{"compound": "rhombohedral Cd₂SeTe₃Zn₂", "space_group": "#160", "system": "4:4 superlattice", "method": "DFT-HSE06", "E_onset (α = 10 μm⁻¹) [eV]": 2.899, "power reflection coefficient at 589 nm [%]": 25.21, "refractive index at 589 nm": 3.003, "imaginary part of the refractive index at 589 nm": 0.191, "refractive index at 193 nm": 1.782, "imaginary part of the refractive index at 193 nm": 2.217}